DFT results

PET-OMat-S (machine-learned potential) predicts that trigonal Cu3YP2 (space group P-3m1) has an elastic constant C11 of 207.8 GPa, an elastic constant C12 of 95.59 GPa, an elastic constant C13 of 70.15 GPa, an elastic constant C33 of 147.5 GPa and an elastic constant C44 of 18.86 GPa. MACE-MPA-0+D3(BJ) (machine-learned potential) predicts that tetragonal FeTlKRbO4 (space group I-4) (remark: not the ground state) has an elastic constant C11 of 90.92 GPa, an elastic constant C12 of 29.60 GPa, an elastic constant C13 of 35.80 GPa, an elastic constant C33 of 36.94 GPa, an elastic constant C44 of 18.78 GPa and a highest zone-centre vibration of the computed cell of 613.0 cm⁻¹. optB88-vdW gives CdHgZn2Te4 (space group P-4m2) an elastic constant C11 of 63.11 GPa, an elastic constant C12 of 20.55 GPa, an elastic constant C13 of 34.59 GPa and an elastic constant C33 of 24.97 GPa. SevenNet-0 (machine-learned potential) predicts that cubic InCuPtMg (space group F-43m) has an elastic constant C11 of 100.8 GPa, an elastic constant C12 of 106.6 GPa and an elastic constant C44 of 31.51 GPa. MACE-MPA-0 (machine-learned potential) gives tetragonal BiGaSn5In (space group P4/mmm) (remark: doubtful: it relaxed to a cell whose proportions differ from the given one's by over 8%) an elastic constant C11 of 44.93 GPa, an elastic constant C12 of 46.30 GPa, an elastic constant C13 of 43.33 GPa, an elastic constant C33 of 47.00 GPa, an elastic constant C44 of 11.49 GPa and a highest zone-centre vibration of the computed cell of 99.19 cm⁻¹. DFT (PBEsol) predicts that tetragonal InNbHf (space group I4mm) (remark: doubtful: the cell is unstable against strain in DFT) has an elastic constant C11 of 120.4 GPa, an elastic constant C12 of 187.9 GPa, an elastic constant C13 of 100.6 GPa, an elastic constant C33 of 173.1 GPa and an elastic constant C44 of 89.72 GPa. EAM (force field) predicts that TaNi (space group P4/nmm) has an elastic constant C11 of 121.4 GPa, an elastic constant C12 of 131.7 GPa, an elastic constant C13 of 122.9 GPa, an elastic constant C33 of 176.4 GPa and an elastic constant C44 of 66.25 GPa. PET-OMAD-S (machine-learned potential) predicts that hexagonal LaC8 (space group P6/mmm) has an elastic constant C11 of 656.0 GPa, an elastic constant C12 of 109.1 GPa, an elastic constant C13 of 40.22 GPa, an elastic constant C33 of 116.1 GPa and an elastic constant C44 of -16.02 GPa. DFT (r2SCAN) predicts that tetragonal LuSbO4 (space group P4/nbm) (remark: doubtful: the cell is unstable against strain in DFT) has an elastic constant C11 of 260.2 GPa, an elastic constant C12 of 83.40 GPa, an elastic constant C13 of 112.4 GPa, an elastic constant C33 of 364.2 GPa and an elastic constant C44 of -148.6 GPa. MACE-MPA-0 (machine-learned potential) gives trigonal TlHgRbCl6 (space group P312) an elastic constant C11 of 27.12 GPa, an elastic constant C12 of 19.57 GPa, an elastic constant C13 of 7.53 GPa, an elastic constant C33 of 9.68 GPa and an elastic constant C44 of 3.42 GPa. SevenNet-0 (machine-learned potential) gives tetragonal NbRbCs2OF5 (space group I4mm) an elastic constant C11 of 38.41 GPa, an elastic constant C12 of 28.49 GPa, an elastic constant C13 of 11.81 GPa, an elastic constant C33 of 51.55 GPa and an elastic constant C44 of -4.03 GPa. PET-OMat-S (machine-learned potential) gives tetragonal RuBaP (space group P4/nmm) an elastic constant C11 of 124.2 GPa, an elastic constant C12 of 35.80 GPa, an elastic constant C13 of 0.59 GPa, an elastic constant C33 of 1.26 GPa and an elastic constant C44 of 0.07 GPa. SevenNet-l3i5 (machine-learned potential) gives tetragonal LuLaO2Te (space group I4mm) an elastic constant C11 of 141.7 GPa, an elastic constant C12 of 47.44 GPa, an elastic constant C13 of 30.71 GPa, an elastic constant C33 of 89.49 GPa and an elastic constant C44 of -5.37 GPa. SevenNet-l3i5 (machine-learned potential) predicts that LaNi3Si2 (space group P63/mmc) has an elastic constant C11 of 167.6 GPa, an elastic constant C12 of 173.9 GPa, an elastic constant C13 of 83.88 GPa, an elastic constant C33 of 157.9 GPa and an elastic constant C44 of 30.40 GPa. rev-vdW-DF2 gives trigonal W2ZrO8 (space group P-3m1) (remark: doubtful: the cell is unstable against strain in DFT) an elastic constant C11 of 100.9 GPa, an elastic constant C12 of 76.29 GPa, an elastic constant C13 of 23.35 GPa, an elastic constant C33 of 14.84 GPa and an elastic constant C44 of 5.34 GPa. EAM (force field) gives hexagonal Cu3Ti (space group P63/mmc) an elastic constant C11 of 84.67 GPa, an elastic constant C12 of 92.92 GPa, an elastic constant C13 of 42.85 GPa, an elastic constant C33 of 203.6 GPa and an elastic constant C44 of 19.03 GPa. MACE-MPA-0 (machine-learned potential) gives tetragonal AgBa2SbO6 (space group I4/m) an elastic constant C11 of 163.2 GPa, an elastic constant C12 of 56.45 GPa, an elastic constant C13 of 54.36 GPa, an elastic constant C33 of 104.2 GPa and an elastic constant C44 of -100.5 GPa. hybrid DFT (HSE06) gives Rb2KTa3O9 (space group P3m1) an elastic constant C11 of 259.7 GPa, an elastic constant C12 of 98.71 GPa, an elastic constant C13 of 55.94 GPa, an elastic constant C33 of 264.5 GPa, an elastic constant C44 of 23.98 GPa and a highest zone-centre vibration of the computed cell of 888.4 cm⁻¹. PET-OMat-S (machine-learned potential) gives tetragonal MgCaSi2P4 (space group I-4) (remark: doubtful: the cell is unstable against strain in DFT) an elastic constant C11 of 135.1 GPa, an elastic constant C12 of 52.83 GPa, an elastic constant C13 of 48.12 GPa, an elastic constant C33 of 38.89 GPa and an elastic constant C44 of 31.59 GPa. MACE-MPA-0 (machine-learned potential) gives Hf3Au5 (space group P4/mmm) an elastic constant C11 of 152.4 GPa, an elastic constant C12 of 160.2 GPa, an elastic constant C13 of 125.8 GPa, an elastic constant C33 of 223.5 GPa and an elastic constant C44 of 54.31 GPa. DFT (PBEsol) predicts that Zn3SnSe4 (space group I-42m) (remark: doubtful: the cell is unstable against strain in DFT) has an elastic constant C11 of 68.12 GPa, an elastic constant C12 of 48.33 GPa, an elastic constant C13 of 47.83 GPa, an elastic constant C33 of 63.13 GPa and an elastic constant C44 of -23.40 GPa. PET-MAD-S 1.6+D3(BJ) (machine-learned potential) predicts that tetragonal TaRb2FrTe4 (space group I-42m) has an elastic constant C11 of 28.00 GPa, an elastic constant C12 of 5.93 GPa, an elastic constant C13 of 4.50 GPa, an elastic constant C33 of 26.04 GPa and an elastic constant C44 of -0.76 GPa. DFT (PBEsol) gives rhombohedral ZnRh4Hf2Sc (space group R-3m) (remark: doubtful: the cell is unstable against strain in DFT) an elastic constant C11 of 258.5 GPa, an elastic constant C12 of 173.2 GPa, an elastic constant C13 of 136.1 GPa, an elastic constant C33 of 288.5 GPa and an elastic constant C44 of 12.13 GPa. SevenNet-l3i5+D3(BJ) (machine-learned potential) gives La2LuScO6 (space group P3m1) (remark: doubtful: the cell is unstable against strain in DFT) an elastic constant C11 of 181.6 GPa, an elastic constant C12 of 153.1 GPa, an elastic constant C13 of 80.25 GPa, an elastic constant C33 of 140.5 GPa and an elastic constant C44 of 57.21 GPa. PET-MAD-S 1.6 (machine-learned potential) predicts that tetragonal Hg2CdSnSe4 (space group I-42m) has an elastic constant C11 of 53.10 GPa, an elastic constant C12 of 42.61 GPa, an elastic constant C13 of 41.14 GPa, an elastic constant C33 of 47.91 GPa, an elastic constant C44 of -3.55 GPa and a highest zone-centre vibration of the computed cell of 171.0 cm⁻¹. DFT (PBEsol) predicts that tetragonal NiIrMo2Ge2 (space group P-4m2) (remark: doubtful: the cell is unstable against strain in DFT) has an elastic constant C11 of 202.1 GPa, an elastic constant C12 of 247.4 GPa, an elastic constant C13 of 193.0 GPa, an elastic constant C33 of 428.8 GPa and an elastic constant C44 of 57.33 GPa. DFT (PBEsol) gives tetragonal Ru4WTa5 (space group P4/mmm) (remark: doubtful: the cell is unstable against strain in DFT) an elastic constant C11 of 280.9 GPa, an elastic constant C12 of 320.0 GPa, an elastic constant C13 of 206.7 GPa, an elastic constant C33 of 399.7 GPa and an elastic constant C44 of 90.61 GPa. EAM (force field) gives cubic Al2NiPt (space group Fm-3m) an elastic constant C11 of 82.62 GPa, an elastic constant C12 of 126.1 GPa and an elastic constant C44 of 45.32 GPa. PET-MAD-S 1.6 (machine-learned potential) gives cubic Zn2IrTi (space group F-43m) an elastic constant C11 of 151.9 GPa, an elastic constant C12 of 155.3 GPa and an elastic constant C44 of 70.32 GPa. EAM (force field) gives hexagonal Cu2Au7 (space group P-62m) an elastic constant C11 of 267.0 GPa, an elastic constant C12 of 187.0 GPa, an elastic constant C13 of 148.7 GPa, an elastic constant C33 of 239.6 GPa and an elastic constant C44 of -12.54 GPa. PET-OMAD-S (machine-learned potential) gives tetragonal Pd2La3Si2N3 (space group I4/mmm) an elastic constant C11 of 189.5 GPa, an elastic constant C12 of 79.51 GPa, an elastic constant C13 of 92.30 GPa, an elastic constant C33 of 321.5 GPa and an elastic constant C44 of -21.97 GPa. MACE-MPA-0 (machine-learned potential) predicts that TaNb7 (space group I4/mmm) has an elastic constant C11 of 171.6 GPa, an elastic constant C12 of 192.3 GPa, an elastic constant C13 of 128.1 GPa, an elastic constant C33 of 232.7 GPa and an elastic constant C44 of -10.28 GPa.